In₄BSb₅ in Imm2, No. 44 / DFT (PBEsol) / K_0: 48 GPa
ZrSe₂I₂ in C2/m, No. 12 / vdW-DF2 (remark: without LO-TO splitting) / highest Γ-point phonon frequency: 280 cm-1
CuCsC₂ in P4₂/mmc, No. 131 / HSE06 hybrid DFT / calculated bandgap: 2.96 eV
InGeTe₂ in R3̄m, No. 166 / vdW-DF3-opt1 / electronic density of states near the Fermi level (within about 0.2 eV): 0.432 states/eV per atom / avg. Fermi velocity v_F: 7.252 10⁵ m/s
Ta₂BaSe₆ in P3̄1m, No. 162 / v2-sregTM / hole effective mass (harmonic mean over directions): 0.521 m_0
ordered AlP₀.₅As₀.₅ in P4̄m2, No. 115, at 4 GPa / AM05 / calculated E_g^dir: 1.307 eV
WBaSe₄ in I4₁/amd, No. 141, -2% biaxial strain in the (001) plane / DFT (PBEsol) (remark: without LO-TO splitting) / highest Γ-point phonon frequency: 322 cm-1
ordered Hg₀.₇₅Zn₀.₂₅S in P4̄3m, No. 215 / r2SCAN meta-GGA / volume per atom: 24.2 Å³ per atom
SbTe2 in C2/m / PET-OMat-S (machine-learned potential) / volume per atom: 33.8 Å³ per atom
Ga₂InBAs₃P in Cm, No. 8 / PET-OMAD-S (machine-learned potential) (remark: without LO-TO splitting) / highest Γ-point phonon frequency: 607 cm-1
InIrBe₄ in F4̄3m, No. 216 / DFT (PBEsol) / ν_H: 0.242 / speed of sound (longitudinal, polycrystalline): 5.993 km/s / polycrystalline shear wave velocity: 3.497 km/s / Debye temperature Θ_D from the average sound velocity: 526.4 K
MgCsRbCl₄ in I4mm, No. 107 / DFT (PBEsol) / static ε_r: 7.6